Simulation summary

Compound  Symmetry  System  Functional  Remark  tin-119 hyperfine tensor eigenvalue with the smallest absolute value [MHz]  A(¹¹⁹Sn) principal value (middle in magnitude) [MHz]  tin-119 hyperfine tensor eigenvalue with the largest absolute value [MHz]
rutile SnO2  P42/mnm  N on O's site next to N on O's site, charge +2, spin 1, about C1 symmetry, nucleus: Sn with 5 O at 2.01 to 2.08 Å and 1 N at 2.24 Å, 2.93 Å from the atom with the most spin  HSE06  the isotropic part lacks core polarization  -413  -414  -492